Simulation summary

Compound; Symmetry; System; Method; Remark; Result; expt.
MgO; P4/nmm; -; DFT (LDA); -; lowest optical-branch frequency at the BZ center (negative for an imaginary mode) -152.8 cm⁻¹; -
WSSe; -; free-standing 2D crystal, biaxially strained in plane by -1%; DFT-PBEsol; -; "average nearest-neighbor distance 2.437 Å; out-of-plane distance between the outermost atoms 3.268 Å; minimum first-shell distance around W 2.399 Å; maximum distance from W to its first-shell neighbors 2.514 Å"; -
hexagonal CdS; P63/mmc; ε_[11-20] = +1%, uniaxial; DFT-PBEsol; -; lowest optical-branch frequency at the BZ center (negative for an imaginary mode) 55.94 cm⁻¹; -
B2 CoAl; -; -; CHGNet 0.3.0 (machine-learned potential); -; "G_VRH 55.68 GPa; E_Hill 150.6 GPa; elastic modulus C11 225.5 GPa; elastic modulus C12 142.6 GPa; elastic modulus C44 67.83 GPa; isotropic Poisson ratio (VRH) 0.352"; Young's modulus = 294 GPa (B2)
SrZrFe4; F-43m; at 16 GPa; DFT-r2SCAN; -; magnetic moment per atom 1.23 μ_B/atom; -
hexagonal AlP; P63/mmc; P = 2 GPa; rev-vdW-DF2; doubtful; electronic density of states near the Fermi level (within about 0.2 eV) 0.073 states/eV per atom; -
monoclinic Ge3C; P21/m; -; DFT-r2SCAN; -; cell volume per atom 17.5 Å³/atom; -
CoNiSi4; C2/m; -4.5% biaxial strain in the (010) plane; DFT-PBE; -; cell volume per atom 12.3 Å³/atom; -
rhombohedral ZnIn2P2I2; R3m; -; DFT-r2SCAN; doubtful: it includes the strain energy of another functional's geometry; ΔEf -0.26 eV per atom; -
tetragonal Al3PAs2; I-4m2; ε_[001] = +2.4%, uniaxial; HSE06@PBE; -; calculated Eg 2.05 eV; -
monoclinic CoPd3GeSi3; Pm; P = 8 GPa; DFT-PBE; -; cell volume per atom 13.9 Å³/atom; -
monoclinic SnGeSi2O8; Pm; (010)-plane biaxial strain: +2%; SevenNet-0 (machine-learned potential); -; cell volume per atom 9.8 Å³/atom; -
trigonal TiSiC2; P3m1; -; DFT-PBE; -; "elastic modulus C33 350.9 GPa; elastic modulus C44 33.07 GPa; isotropic Poisson ratio (VRH) 0.331; longitudinal sound speed in the polycrystalline material 8.843 km/s; transverse wave speed cT in a polycrystalline solid 4.449 km/s; Debye temperature (elastic) 651.9 K"; -
orthorhombic Nb4CN3; Cmmm; -; DFT-PBEsol; -; cell volume per atom 10.7 Å³/atom; -
rhombohedral Ba3NiGaO6; R-3c; -; PBE+U; -; maximum local spin moment 1.490 μ_B; -
tetragonal Na3In; I4/mmm; P = 6 GPa; DFT-r2SCAN; -; "electronic density of states near the Fermi level (within about 0.2 eV) 0.431 states/eV per atom; mean Fermi velocity ⟨vF⟩ 6.609 10⁵ m/s"; -
orthorhombic Ti3CN2; Cmmm; -; DFT-r2SCAN; -; "cell length a 4.264 Å; cell length b 12.81 Å; c lattice constant 4.270 Å; theoretical density 5.228 g/cm3; average nearest-neighbor distance 2.127 Å"; -
FeCoMn2; F-43m; -; PET-OMat-S (machine-learned potential); -; lowest optical-branch frequency at the BZ center (negative for an imaginary mode) 215.6 cm⁻¹; -
tetragonal In2S2Te; I4/mmm; -; DFT-PBE; -; cell volume per atom 24.4 Å³/atom; -
orthorhombic CsTlClF2; Imm2; -; DFT-PBE; -; "cell length a 7.670 Å; cell length b 9.692 Å; c lattice constant 7.423 Å; theoretical density 4.944 g/cm3; average nearest-neighbor distance 2.530 Å"; -
AlSb; -; +3% [001] uniaxial strain, lateral dimensions fixed; GW (G₀W₀@PBE); -; calculated smallest direct gap 2.023 eV; unstrained AlSb (zincblende, F-43m): smallest direct gap = 2.39 eV (at zone centre, extrapolated to 0 K)
rhombohedral TaWRh3Cu; R3m; -; DFT (LDA); -; electronic density of states near the Fermi level (within about 0.2 eV) 1.057 states/eV per atom; -
hexagonal LaYV8B2; P6/mmm; -; DFT-PBE; -; "cell length a 5.516 Å; c lattice constant 7.078 Å"; -
cubic Cs2RbGaF6; Fm-3m; -; DFT-HSE06; -; calculated smallest direct gap 8.033 eV; -
rhombohedral AgBiSe2; R-3m; +2.4% uniaxial strain along [11-20]; DFT-PBEsol; without LO-TO splitting; highest Γ-point phonon frequency 154 cm⁻¹; -
cubic OsS2; Pa-3; lattice fixed to that of OsSe2; LAK; -; calculated Eg 0.45 eV; unstrained OsS2 (pyrite, Pa-3): optical gap = 2.0 eV (polycrystal)
Cd3S2Se; P3m1; -2% biaxial strain in the (0001) plane; DFT-PBE; -; relative change in the (0001) interplanar spacing 1.688 %; -
orthorhombic Hf2TiNbN4; Cmmm; -; DFT-PBEsol; -; cell volume per atom 10.7 Å³/atom; -
SbB2N3; Cm; on the lattice of AlB2N3; DFT-PBE; -; average nearest-neighbor distance 1.573 Å; -
rhombohedral Li2ZrSeO6; R3; -; DFT-PBEsol; doubtful; harmonic mean of the directional hole effective masses 2.633 mₑ; -
trigonal Ti3Nb3Al2C4; P-3m1; -; PW91; -; cell volume per atom 13.1 Å³/atom; -
Pd; -; -; DFT-r2SCAN; -; "electronic density of states near the Fermi level (within about 0.2 eV) 2.066 states/eV per atom; mean Fermi velocity ⟨vF⟩ 2.899 10⁵ m/s"; -